At the r2SCAN level, 8H-ZnS ((0001) in-plane biaxial strain of +0.8%) shows a hole effective mass (harmonic mean over directions) of 0.440 m0, a strain-induced change in total energy of 1.150 meV atom⁻¹ and an avg. in-plane stress (+ = tension) of 1.313 GPa. Experiment gives unstrained ZnS (phase not stated) a hole mass of 0.59 m_e.